Calculations on the silicon-vacancy pair (SiHf–VO) in hafnon (HfSiO4) (in its lowest form at each charge) with HSE06 (remark: the supercell may bias an open shell's anisotropy; it may have changed its form; not checked against measurements) yield a transition level above the valence band top at -2% biaxial strain in the (001) plane (0/-1) of 5.217 eV and a transition level above the valence band top at +2% biaxial strain in the (001) plane (0/-1) of 4.150 eV.
With HSE06, we obtain for the carbon-lanthanum pair (CO–LaHf) in monoclinic HfO2 (in its lowest form at each charge) (remark: the supercell may bias an open shell's anisotropy; it may have changed its form; not checked against measurements) a transition level above the valence band top at -2% biaxial strain in the (001) plane (0/-1) of 3.446 eV.